Within DFT (r2SCAN), Mo2Nb2W3 in R-3m is found to have a H2O adsorption energy (r2SCAN) of -0.84 eV, a NH3 adsorption energy (r2SCAN) of -1.13 eV and a r2SCAN adsorption energy difference (H2O minus NH3) of 0.29 eV.
The (001) surface of MgAgSb in I-4c2 (slab: large) was studied in DFT (r2SCAN), where its H2O adsorption energy (r2SCAN) equals -0.99 eV, its NH3 adsorption energy (r2SCAN) equals -1.16 eV and its r2SCAN adsorption energy difference (H2O minus NH3) equals 0.171 eV.